DFT results

| Compound | Symmetry | Case | Method | Remark | Result |
|---|---|---|---|---|---|
| MoSnSe4 | - | Cl substitutional on Se (next to 2 Mo and 1 Sn) in a sheet, 1 in 24 | SCAN+rVV10 | doubtful | work function Φ 5.57 eV |
| ordered HfSi0.75Ge0.25 | Pm-3m, no. 221 | - | MS2 | - | density of states within about 0.4 eV of the Fermi energy 0.276 states/eV per atom |
| Au3Lu | - | slab model of the (100) surface, about 7 Å thick | DFT (r2SCAN) | - | work function Φ 4.27 eV |
| (10-10)-oriented layered MoLiO2 surface | R-3m, no. 166 | 4.8 Å film | hybrid DFT (HSE06) | - | density of states within about 0.2 eV of the Fermi energy 0.168 states/eV per atom |
| Sn2Zn | I4/mcm, no. 140 | - | DFT (PBEsol) | - | density of states within about 0.4 eV of the Fermi energy 0.419 states/eV per atom |
| Bi4Sc5Se | - | slab model of the (001) surface, about 15 Å thick (on the ordered crystal's own axes), with Sb for the outermost Bi | hybrid DFT (HSE06) | doubtful | work function Φ 3.77 eV |
| ZnNi2V | Cmmm, no. 65 | - | WC | - | calculated E_gap 0.00 eV |
| (101)-oriented Ra2TeH2 surface | I4/mmm, no. 139 | 4.2 Å film | TASK | doubtful | calculated E_gap 2.98 eV |
| AlGa4In2As7 | R3m, no. 160 | neutral antisite In on the Al sublattice, 56-atom cell, from the pure elements | MACE-MPA-0 (machine-learned potential) | - | energy of formation 0.56 eV |
| Ti2EuBaO5 | I4mm, no. 107 | - | hybrid DFT (HSE06) | doubtful: it includes the strain energy of another functional's geometry | formation enthalpy -2.95 eV per atom |
| Fe9Nb2Hf | R-3m, no. 166 | vanadium substitutional on Nb, 1 in 6 | DFT (PBEsol) | doubtful | a-axis length 4.701 angstrom; lattice parameter c 22.99 angstrom; avg. dopant–NN distance (16 neighbors) 2.790 angstrom; ΔV_atom/V_atom -0.712 % |
| MoSi2-type Ti2Pd | I4/mmm | Mn substituting for Pd, 1 in 9 | OFR2 | doubtful: it includes the strain energy of another functional's geometry | substitution energy E_sub 1.09 eV |